Simulation summary

Compound; Symmetry; Functional; Result
AgF₅Ge; C2/c, monoclinic; DFT (r2SCAN); "electron mass (along [101]) 0.52 m_e; electron mass (across that direction) 0.54 m_e"
Ba₆Ca₇; R3̄m, rhombohedral; DFT (r2SCAN); "states at the Fermi level per eV per atom of its element (Ba 5d) 0.77; states at the Fermi level per eV per atom of its element (Ca 3d) 0.34"
ordered Cs₁.₅Rb₀.₅NaBi; P3m1, trigonal; r2SCAN+rVV10; formation energy -0.5 eV/atom
AgBa₂Ga₃In₄; P4̄m2, tetragonal; DFT (r2SCAN); "width of hyperbolic range 0.00 eV; mean interband ε2 from 800 to 2500 nm 30"
Ag₄Ga₄Mg₅; I4/m, tetragonal; DFT (r2SCAN); "unscreened plasma energy of free electrons 5.97 eV; least unscreened plasma energy over polarisations 5.47 eV; lowest plasmon 11.13 eV; plasmonic quality −ε1/ε2 at 633 nm 1.2; sunlight absorbed by an opaque piece 18 %; daylight through a 10 nm film 16 %"
Co₂CuGa₃; P4/mmm, tetragonal; DFT (r2SCAN); "field gradient Vzz (Co) -1.01 ×10²¹ V/m²; field gradient's asymmetry (Co) 0.00; quadrupole coupling size (Co) 10.2 MHz; highest NQR line (Co) 2.19 MHz; field gradient Vzz (Cu) -1.00 ×10²¹ V/m²; field gradient's asymmetry (Cu) 0.00"
YAuGe; P-62m; DFT (r2SCAN); "mean Bader charge (Y) 1.72 e; mean Bader charge (Au) -0.93 e; mean Bader charge (Ge) -0.79 e"
Au₃Y₂Zn₉; Cmcm, orthorhombic; DFT (r2SCAN); "nearest neighbours (Zn–Zn) 2.56 Å; nearest neighbours (Au–Zn) 2.60 Å; nearest neighbours (Y–Zn) 3.04 Å"
B2 RuSi; -; DFT (r2SCAN); "interband ε2 (3 eV) 14; interband ε2 (5 eV) 7.0"
CoMg₂Zr; P4mm, tetragonal; DFT (r2SCAN); "mean Bader basin volume (Mg) 13.5 Å³; mean Bader basin volume (Zr) 21.2 Å³; mean Bader basin volume (Co) 28.7 Å³"
Rb2La2PaSe6; C2/m; r2SCAN+rVV10; volume 36 Å³/atom
KNaNpBr6; P-31c; r2SCAN+U; "field gradient Vzz (K) -0.115 ×10²¹ V/m²; field gradient's asymmetry (K) 0.00; quadrupole coupling size (K) 0.167 MHz; highest NQR line (K) 0.084 MHz; field gradient Vzz (Na) 0.104 ×10²¹ V/m²; field gradient's asymmetry (Na) 0.00"